First-principles data

At the PBE0 level, delafossite copper indium oxide (R-3m) (strained +3.6% in shear between [0001] and [1-100]) shows a calculated minimum direct energy gap of 3.396 eV, a strain energy per atom of 1.049 meV per atom and a shear stress σ_s of 0.680 GPa. According to CHGNet 0.3.0 (machine-learned potential), monoclinic wolframite scandium niobate (under biaxial strain of +1% in the (001) plane) has a mean atomic volume of 12.2 Å³ per atom. At the MACE-MPA-0 (machine-learned potential) level, trigonal TaNbInC (P-3m1) (remark: without LO-TO splitting) shows an ω_max(Γ) of 550 1/cm. According to DFT-r2SCAN, rhombohedral Sc2InAl2N5 (R-3m) (under biaxial strain of -1.2% in the (0001) plane) has a mean atomic volume of 10.2 Å³ per atom. According to PET-OMAD-S (machine-learned potential), tetragonal Ti2InAlC (P4/mmm) has a G_H of 73.96 GPa, an aggregate Young's modulus Y (VRH) of 188.7 GPa, an elastic stiffness constant C11 of 288.3 GPa, an elastic stiffness constant C12 of 65.40 GPa, an elastic stiffness constant C13 of 79.68 GPa and an elastic stiffness constant C33 of 237.2 GPa. At the DFT-PBEsol level, rhombohedral CaCuF6 (R-3) shows an enthalpy of formation of -2.12 eV/atom. According to DFT-HSE06, InAsSnS (R3m) (on the lattice of InSbSnS) has a density of electronic states g(E) within roughly 0.2 eV on either side of the Fermi level of 0.142 states/eV per atom. According to DFT-HSE06, monoclinic AgCuBi (C2/m) has an enthalpy of formation of 0.10 eV/atom.